ωB97X-D3(BJ) gives the transition state of the gas-phase oxidative addition MoCp(CO)(NO) + CH3OH → MoH(CH3O)Cp(CO)(NO) (reaction path with spin multiplicity 1) a magnitude of the imaginary frequency of 1276 cm-1, a C-H distance (additional bond between the two reactants) of 1.68 Å, a C-H Mayer bond order (additional bond between the two reactants) of 0.23 and a total Hirshfeld charge on the first reactant's atoms of 0.14 e.

r²SCAN gives an O atom (neighbours Ga at 1.84 Å (which has 4 O), Zn at 1.94 Å (4 O), In at 2.06 Å (5 O); 2.64 Å from the defect) at an O vacancy holding one H (charge +1; as H on metal; the missing O was bonded to 1 In and 3 Zn; nearest metals Zn at 1.9 Å, Zn at 1.9 Å, Zn at 2.3 Å, In at 2.4 Å and Ga at 3.6 Å) in amorphous InGaZnO4 (cooled at 270 K/ps) (remark: not checked against measurements; a learned potential made the glass; without the cell's charged background, about 0.2 eV higher per unit of positive charge; with the core hole its sign may differ) an initial-state O 1s binding-energy shift (relative to its element's mean in the defect-free film) of 0.43 eV and an initial-state O 1s binding-energy shift (relative to the same atom without the defect) of 0.70 eV.